DFT results

With r2SCANh, we obtain for Mg2ZnTe3 in Cc a magnetization M of 0.00 μ_B/atom.